First-principles data

Q: What does rev-vdW-DF2 give for CH3NC* on Mo(111)?
A: The shortest adsorbate-to-substrate C–Mo bond distance is 2.15 Å, the shortest adsorbate-to-substrate N–Mo bond distance is 2.27 Å, the r_max(C–N), adsorbate-internal bonds is 1.48 Å and the intramolecular C–H bond length of the adsorbed species is 1.10 Å.

Task: estimate the r2SCAN + a Boltzmann size-effect model result for Ag (Fm-3m) ((001) top surface, current along [110], single crystal with fully diffuse surfaces).
Answer: 295 K resistivity of a 5 nm-thick film 6.68 uOhm cm, 295 K resistivity of a 10 nm-thick film 4.60 uOhm cm and 295 K resistivity of a 20 nm-thick film 3.36 uOhm cm

Q: What does r2SCAN on PBEsol geometries give for random substitution of zirconium by silicon in cubic ZrN (zirconium nitride) (No. 225) (12.0 defects per 100 lattice sites, i.e. 24% of the Zr sublattice) (remark: the lattice partly rebuilt itself on relaxing)?
A: The approx. Zr share of PDOS(E_F) is 81 %, the approx. N share of PDOS(E_F) is 15 % and the approx. Si share of PDOS(E_F) is 4 %.

Task: estimate the r2SCAN-D4//ωB97X-D3(BJ) result for the gas-phase dissociative electron attachment e⁻ + MoMe(CO) → MoMe⁻ + CO (remark: not checked against measurements).
Answer: thermochemical threshold at 0 K 0.75 eV

Q: What does ωB97X-D3(BJ) give for the product complex of the gas-phase ligand exchange NbBr5 + Zn(C2H5)2 → Nb(C2H5)Br4 + Zn(C2H5)Br (singlet)?
A: The Zn-Br bond distance (bond that forms during the reaction) is 2.44 Å and the Mayer bond order for the zinc–bromine bond established in the course of the reaction is 0.54.

Q: What does RPBE//rev-vdW-DF2 give for Al–F bond cleavage (Al(N(CH3)2)2F* → Al(N(CH3)2)2* + F*) on the Al termination of γ-TiAl(110)?
A: The barrier height from the adsorbed reactant to the transition state is 0.59 eV and the TS energy vs. gas-phase reactant is -0.98 eV.

Q: What does scalar-relativistic r2SCAN give for an isolated system of one neutral boron atom and one neutral zirconium atom (minimum-energy electronic state among those found)?
A: The excitation energy from the lowest to the next electron configuration found at 1 Å is 0.33 eV, the excitation energy from the lowest to the next electron configuration found at 1.1 Å is 0.17 eV, the excitation energy from the lowest to the next electron configuration found at 1.2 Å is 0.89 eV, the excitation energy from the lowest to the next electron configuration found at 1.6 Å is 0.74 eV and the excitation energy from the lowest to the next electron configuration found at 1.8 Å is 0.02 eV.

Q: What does B3LYP-D4/C-PCM with no outer waters give for aqueous [TiF4(H2O)2]⁻ (octahedral, doublet)?
A: The smallest bond length between Ti and F is 1.896 Å, the largest titanium–fluorine bond distance is 1.946 Å and the titanium–water bond length is 2.299 Å.